DFT results

VTe4, manganese-for-vanadium substitution in a sheet, 1 in every 4 substituted by HISS (remark: doubtful: the moment doesn't fit the electron count, so bands are partly filled on this k-mesh) -> calculated HOMO-LUMO energy gap ΔEHL 0.000 eV, total magnetic moment per cell 7 μ_B, largest on-site spin moment 4.588 μ_B
Sr2FeNbO6 (P21/c), neutral oxygen vacancy (site 3 of 3), supercell of 40 atoms by PBEsol (remark: not the ground state) -> calculated HOMO-LUMO energy gap ΔEHL 0.000 eV
Rb2NiBr5 (I4mm) by PBEsol -> calculated HOMO-LUMO energy gap ΔEHL 0.182 eV, calculated maximum gap around the Fermi energy 0.253 eV
SnGe5 (P21), neutral germanium interstitial, supercell of 24 atoms by HSE06 -> calculated HOMO-LUMO energy gap ΔEHL 0.000 eV
NiBiAsO5 (P-1), neutral Ni-on-As antisite, 32-atom cell by PBEsol -> calculated HOMO-LUMO energy gap ΔEHL 0.102 eV
WN2 (Fd-3m), V substituting for W, 25% V by HSE06 -> calculated HOMO-LUMO energy gap ΔEHL 0.000 eV
Ba3W2O9 (R-3c), Rh substituting for W, 1 in 4 by r²SCANh -> calculated HOMO-LUMO energy gap ΔEHL 2.163 eV, total magnetic moment per cell 3 μ_B, largest on-site spin moment 1.117 μ_B
TiPdSi (Pnma), zirconium-for-titanium substitution, 1 in every 8 substituted by r2SCAN -> calculated HOMO-LUMO energy gap ΔEHL 0.000 eV
ordered Sn0.4Si0.6 (I-4m2), neutral silicon vacancy (site 3 of 3), supercell of 30 atoms by HSE06 -> calculated HOMO-LUMO energy gap ΔEHL 0.000 eV
Cu6SnWSe8 (I-4m2), cadmium-for-copper substitution, 1 in every 12 substituted by PBEsol -> calculated HOMO-LUMO energy gap ΔEHL 0.000 eV
InMn2GaO6 (R3), neutral antisite indium on the manganese sublattice (site 1 of 2), supercell of 40 atoms by HSE06 -> calculated HOMO-LUMO energy gap ΔEHL 0.000 eV, total magnetic moment per cell 28 μ_B, largest on-site spin moment 4.441 μ_B
MgGa5AlN2P5 (P1), middle dopant–dopant configuration by WC -> calculated HOMO-LUMO energy gap ΔEHL 0.000 eV